crystal & case & method & remark & CQ(³³S) [MHz] & nuclear quadrupole coupling asymmetry η \\
\hline
silicon & S–Cl complex (S_Si–Clᵢ), charge 0, spin 1/2, about Cs symmetry, nucleus: S with 2 Si at 2.18 Å, part of the defect, 3.28 Å from the atom with the most spin & HSE06 & the sign means little, as η is near 1 & -21.4 & 0.97 \\